Q: What does DFT (r2SCAN) give for NiNaF2 (space group P4/mmm)?
A: The heat of formation is -2.0 eV/atom.

Task: estimate the r2SCAN+rVV10 result for Hg3O2Cl2 (space group P21/c).
Answer: heat of formation -0.6 eV/atom

Task: estimate the r2SCAN+rVV10 result for Ag2YLaAs4 (space group Cm).
Answer: heat of formation -0.9 eV/atom

Task: estimate the DFT (PBE) result for LiH3F4 (space group R32).
Answer: heat of formation -1.9 eV/atom

Task: estimate the HSE06+D3 result for antiperovskite Ag3SBr.
Answer: heat of formation -0.1 eV/atom

Q: What does DFT (r2SCAN) give for Ir2ZnS4 (space group Fd-3m)?
A: The heat of formation is -0.6 eV/atom.

Q: What does r2SCAN+D4 give for GaSe3S3Cl3 (space group P-1)?
A: The heat of formation is -0.5 eV/atom.

Task: estimate the r2SCAN+rVV10 result for CdZn3S4 (space group P-43m).
Answer: heat of formation -0.9 eV/atom

Task: estimate the r2SCAN+rVV10 result for Cd2AsI2 (space group P21/c).
Answer: heat of formation -0.5 eV/atom

Q: What does DFT (r2SCAN) give for Sb2O5 (space group C2/c)?
A: The heat of formation is -1.2 eV/atom.
In the lab, Sb2O5 (cubic) shows a formation enthalpy of -234.4 kcal/mol (298 K).

Q: What does DFT (r2SCAN) give for ZnIr2La2 (space group Immm)?
A: The heat of formation is -0.7 eV/atom.

Q: What does r2SCAN+rVV10 give for BaRaBr4 (space group P21/m)?
A: The heat of formation is -2.5 eV/atom.

Task: estimate the DFT (r2SCAN) result for NiWSi (space group Imma).
Answer: heat of formation -0.4 eV/atom

Q: What does r2SCAN+U give for Fe3Na7O10 (space group C2)?
A: The heat of formation is -1.6 eV/atom.

Task: estimate the DFT (r2SCAN) result for L21 AlZrCo2.
Answer: heat of formation -0.5 eV/atom

Task: estimate the r2SCAN+U result for Tc2MnPbO6 (space group P42mc).
Answer: heat of formation -1.7 eV/atom